zinc blende AlP (space group F-43m), pressurized to 4.5 GPa by PBEsol on HSE06 bands + spin-orbit coupling → directionally averaged electron mobility at 300 K 597.1 cm²/Vs, one-third of the trace of the hole mobility tensor at 300 K 100.7 cm²/Vs [experiment: AlP (zincblende, F-43m) at ambient pressure: electron mobility 80 cm²/(V s) (300 K, high purity)]
w-BN (space group P6_3mc) by PBEsol on HSE06 bands + spin-orbit coupling → directionally averaged electron mobility at 300 K 2219 cm²/Vs, electron mobility perpendicular to the c axis at 300 K 2047 cm²/Vs, c-axis electron mobility at 300 K 2563 cm²/Vs, one-third of the trace of the hole mobility tensor at 300 K 456.5 cm²/Vs, μh in the basal plane at 300 K 518.9 cm²/Vs, c-axis μp at 300 K 331.7 cm²/Vs [experiment: BN (cubic, F-43m): electron mobility 200 cm²/(V s) (300 K), hole mobility 500 cm²/(V s) (300 K, p-type, acceptor concentration 5e18 cm-3), hole mobility 500 cm²/(V s) (5e+18 carriers per cm³, Hall mobility, p-type); BN (zincblende, F-43m): electron mobility 200 cm²/(V s) (n-type, highest achieved, donor density 6e16 cm-3)]